Simulation summary

## Rh2Ta (space group Pnma)
r²SCAN results
unit-cell parameter a: 5.376 Å
unit-cell edge length b: 4.194 Å
unit cell dimension c: 8.044 Å
ρ: 14.17 g/cm3
average nearest-neighbor distance ⟨dNN⟩: 2.610 Å
shortest nearest-neighbor distance: 2.604 Å

## Lu2SiO5 (space group P21/c), Se substituting for O (site 2 of 5), 1 in 20
HSE06 results
unit-cell parameter a: 9.511 Å
unit-cell edge length b: 6.527 Å
unit cell dimension c: 6.833 Å
mean dopant–nearest-neighbour distance: 2.204 Å
change in average atomic volume: 5.694 %

## TeP2O6F2 (space group P-3)
r2SCAN+D3(BJ) results
unit-cell parameter a: 5.134 Å
unit cell dimension c: 6.761 Å

## ordered InAs0.25Sb0.75 (space group I-42m)
r²SCAN results
unit-cell parameter a: 6.448 Å
unit cell dimension c: 12.88 Å

## Hf3ZrRh2 (space group P4/mmm)
r²SCAN results
unit-cell parameter a: 3.281 Å
unit cell dimension c: 10.54 Å
ρ: 12.19 g/cm3
average nearest-neighbor distance ⟨dNN⟩: 2.863 Å
shortest nearest-neighbor distance: 2.792 Å

## ordered BaS0.25Se0.75 (space group Pmmm), Te atom occupying a Se lattice site (site 1 of 2), dopant: Te, 8.33%
HSE06 results
unit-cell parameter a: 4.664 Å
unit-cell edge length b: 6.614 Å
unit cell dimension c: 9.347 Å
average distance from the impurity site to the 6 nearest atoms: 3.419 Å
change in average atomic volume: 1.212 %

## CoNa6Se4 (space group P63mc)
r²SCAN results
unit-cell parameter a: 9.257 Å
unit cell dimension c: 7.122 Å
experiment: a = 9.306, c = 7.167 Å (Na6ZnO4 type)

## Zn2Ni3Mn (space group P4/mmm), In atom occupying a Zn lattice site, sublattice concentration 1/8
r²SCAN results
unit-cell parameter a: 2.913 Å
unit cell dimension c: 8.627 Å
average distance from the impurity site to the 14 nearest atoms: 2.726 Å
change in average atomic volume: 2.668 %